- bare TiN(100), surface Ti atom (bonded to 5 N, and to C of the adsorbate; 0.1 Å above the adsorbate-free surface's top heavy atom) beside the adsorbed product of the step GaEt3 → GaEt2* + Et*, coverage 0.86 per nm²: r2SCAN ΔSCF on r2SCAN+rVV10 geometries (remark: its lab check passed, but had no case like this; its calibration, in a metal, may not carry over; the product may have lower forms) core-level Ti 2p3/2 binding energy (from the Fermi level, calibrated to one measured line) 455.10 eV
- bare (110)-oriented surface of rutile-structured TiO2, surface Ti atom (bonded to 4 O, and to 2 F of the adsorbate; 1.2 Å below the adsorbate-free surface's top heavy atom; Ti-O 1.82 to 2.00 Å, Ti-adsorbate F 1.87 to 2.13 Å) beside reacted MoF6 (split into F4MoO (with O from the slab, on O and Ti) and 2 × F (on Ti)), θ = 0.87 nm⁻²: HSE06 ΔSCF on r2SCAN+rVV10 geometries (remark: its lab check passed, but had no case like this; its calibration, in a metal, may not carry over; other products may be lower; less sure, as electrons probably drifted into a level that the hole pulls down; less sure for a transition metal in a compound) core-level Ti 2p3/2 binding energy (from the vacuum level of the adsorbate-free surface, calibrated to one measured line) 464.64 eV